{"formula": "PtRu3", "sg": "Pm-3m", "case": "on the lattice of PtCu3", "xc": "HSE06", "DOS within ~0.2 eV of E_F [states/eV per atom]": 0.659, "mean Fermi velocity ⟨v_F⟩ [10⁵ m/s]": 8.408}